1. bare α-quartz SiO2(0001) closed by siloxane bridges, etch step (*O)3SiF + HF(g) + H2O(g) → (*O)2SiF2 + *OH + H2O(g) (HF breaking the Si-O back bond, with H2O as the proton's relay; once the site has reacted with 1 HF), simulation box with 1.44 nm² in-plane area: HSE06-D3(BJ)//r2SCAN+rVV10 (remark: r2SCAN+rVV10 missed its lab check on barriers; a better way to the gas may need less) max(E_later − E_earlier) over all pairs of states on the reaction pathway, desorption included 1.07 eV
2. inward migration of atomic silicon at the (100) surface of copper, Si coverage 1.7 nm⁻², inward, lowest-energy surface site → lowest-energy site at 2.15–4.3 Å depth: r2SCAN+rVV10 on rescaled rev-vdW-DF2 geometries (remark: not checked against measurements; a whole plane shifted sideways, so it may depend on the slab's size; the saddle leads to a state with a displaced host atom) overall barrier height excluding zero-point energy 2.92 eV
3. hydroxylated monoclinic HfO2(-111), with 2.3 terminal OH and 2.3 bridging OH per nm², reaction O-H* + HfCl4 → O-HfCl3* + HCl (first ligand exchange), 1.31 nm² cell: ωB97M-V//r2SCAN+rVV10 (remark: r2SCAN+rVV10 missed its lab check on barriers) max(Ej − Ei) over all states i and later states j of the reaction path, including the desorbed state 1.23 eV
4. inward diffusion of H at the Si/Ti-terminated C54-TiSi2(131) surface, axes a < b < c, 1.4 H atoms/nm², from its most stable site on the surface to that up to 2.15 Å deep: rev-vdW-DF2 (remark: not checked against measurements) overall barrier height excluding zero-point energy 0.89 eV, ΔE_ZPE (transition state minus initial state) -0.04 eV, pre-exp. factor (300 °C) 1e+13 s⁻¹
5. GaN(10-10) surface passivated with one fluorine atom on every top-layer gallium and one hydrogen atom on every top-layer nitrogen, etch step *GaF + *NH + HF(g) + HF(g) → *GaF-F + *NH-H + HF(g) (HF splitting its H-F bond over GaF and NH, with a second HF as the proton's relay), simulation box with 0.99 nm² in-plane area: r2SCAN+rVV10 (remark: not checked against measurements; a better way to the gas may need less; a higher saddle may lie on the way; a lower path may exist; the saddle covers only a later part of the step) max(E_later − E_earlier) over all pairs of states on the reaction pathway, desorption included 2.46 eV
6. H-passivated Ge(110), reaction GeH3(g) + H* → GeH4(g) (abstraction by a radical) at a surface Ge atom, slab model with a 1.36 nm² lateral cell: rev-vdW-DF2//r2SCAN+rVV10 (remark: r2SCAN+rVV10 missed its lab check on barriers; no saddle was found) max(Ej − Ei) over all states i and later states j of the reaction path, including the desorbed state 0.16 eV
7. bare monoclinic ZrO2(-111), etch step *OH + *OH → *O + H2O(g) (H2O forming from OH and a neighbouring OH; once the site has reacted with 2 HCl), 1.33 nm² cell: rev-vdW-DF2//r2SCAN+rVV10 (remark: not checked against measurements; a better way to the gas may need less; the initial surface may have a lower form) largest cumulative energy rise from any state to a later one on the reaction and desorption pathway 2.58 eV
8. LaF3(0001) facet, ligand transfer F* + BF2Cl → Cl* + BF3, which hands Cl to a top La atom (originally bonded to 9 F), periodic surface cell, 1.33 nm² in area: ωB97M-V//r2SCAN+rVV10 (remark: r2SCAN+rVV10 missed its lab check on barriers; a higher saddle may lie on the way; a lower path may exist; a more strongly bound state lies off this path) largest cumulative energy rise from any state to a later one on the reaction and desorption pathway 0.51 eV
9. amorphous AlOF, ligand transfer F* + AlCl(CH3)2 → Cl* + AlF(CH3)2, which hands Cl to a top Al atom (originally bonded to 4 F and 2 O), periodic surface cell, 1.39 nm² in area: HSE06-D3(BJ)//r2SCAN+rVV10 (remark: r2SCAN+rVV10 missed its lab check on barriers; a higher saddle may lie on the way; a lower path may exist; a more strongly bound state lies off this path; one site of one small amorphous model; the barrier may be largely the molecule's release from another site; the starting site has a lower form) largest cumulative energy rise from any state to a later one on the reaction and desorption pathway 2.17 eV
10. outward diffusive transport of nitrogen at the aluminum termination of θ-CuAl2(001), θ_N = 5.5 nm⁻² (4 atoms/cell), least-bound atom, IS: lowest minimum at depth 2.15–5 Å, FS: lowest subsurface minimum at depth ≤ 2.15 Å, rest of the adlayer still adsorbed: rev-vdW-DF2 (remark: not checked against measurements) overall barrier height excluding zero-point energy 1.05 eV, ΔE_ZPE (transition state minus initial state) -0.02 eV, pre-exp. factor (300 °C) 8e+12 s⁻¹
11. near-surface outward diffusion of atomic C in the Al-terminated Al3Ti(110) slab, 1.4 carbon atoms per square nanometer, reaching the best surface site from the best buried site no deeper than 2.15 Å: r2SCAN+rVV10 on rescaled rev-vdW-DF2 geometries (remark: not checked against measurements) overall barrier height excluding zero-point energy 1.66 eV
12. clean In0.5Ga0.5As(110), etch step *AsH2 + *AsH → *As + AsH3(g) (AsH3 forming from AsH2 and a neighbouring AsH; once the site has reacted with 3 HBr), simulation box with 1.46 nm² in-plane area: rev-vdW-DF2//r2SCAN+rVV10 (remark: not checked against measurements; a better way to the gas may need less; a higher saddle may lie on the way; the alloy is an ordered stand-in; the initial surface may have a lower form) max(E_later − E_earlier) over all pairs of states on the reaction pathway, desorption included 1.63 eV